hexagonal Pu₃Br₃Cl₅ [P6̄2m, hexagonal] by r2SCAN+rVV10 -> E_form -2.21 eV/atom